Simulation summary

| formula | case | method | remark | core-level O 1s binding-energy shift (relative to the mean line inside the amorphous SiO2 without the defect) [eV] |
|---|---|---|---|---|
| SiO2 on Si(110) | added O atom (bonded to 2 Si at 1.60 to 1.61 Å with an angle of 160°; 2.2 Å into the amorphous SiO2 from the interface) at a Si dangling bond (backed by two O and one Si) with added O (charge -1; 1.8 Å into the amorphous SiO2 from the interface) in a stack | r²SCAN ΔSCF on HSE06 geometries | atoms' shifts narrowly missed their lab check; one small model of the interface | -1.01 |